HSE06 gives the hcp Co(0001) surface (film thickness 13.9 Å) (remark: doubtful: the cells may be in different spin or electronic states, so their differences needn't come from the stated change) a WF of 4.70 eV. As measured, it has a work function of 5.2 eV (single crystal, (0001) face, angle-resolved photoemission).